DFT results

compound	symmetry	case	theory	remark	result
VRuAs	F-43m	(111) surface, V-terminated, with Ru beneath, from the bulk band edges	HSE06	-	ionization energy 4.44 eV
Ba3ZnON2	P4/mmm	point defect K_Ba, site 1a at 0 0 0, in the growth that favours it most	r2SCAN with HSE06 band edges	-	formation energy with Fermi level at valence band top (charge 0) 1.83 eV; formation energy with Fermi level at valence band top (charge -1) 1.84 eV
4H-SiC	P63mc	Sc_Si-Sc_Si pair	r²SCAN	-	transition level above valence band (0/-1) 0.28 eV; transition level above valence band (-1/-2) 0.64 eV
SrMg9Al2	I41/amd	(101) surface, Sr-terminated, with 2 Mg beneath and, on the other side, terminated by 2 Mg, with 2 Mg and 3 Mg beneath	r²SCAN	-	mean surface energy 0.73 J/m²; mean tensile surface stress averaged over directions 0.9 N/m
Ca2NI	P63/mmc	(0001) surface, terminated by a half-occupied layer of I, with Ca beneath	r²SCAN	-	surface energy 0.35 J/m²
La3CuSiSe7	P63	point defect F_Se, site 6c at 0.11 0.58 0.73	r2SCAN+rVV10 with HSE06 band edges	-	transition level above valence band (+1/-1) 1.74 eV; transition level below conduction band (+1/-1) 0.54 eV
rutile SnO2	P42/mnm	point defect La_Sn	r2SCAN with HSE06 band edges	further charges may be stable	unpaired electrons (charge 0) 1; unpaired electrons (charge -1) 0.00
BaMg2Ti2O7	Imm2	(010) surface, terminated by a half-occupied layer of BaO, with TiO2 beneath	r²SCAN	-	surface energy 1.41 J/m²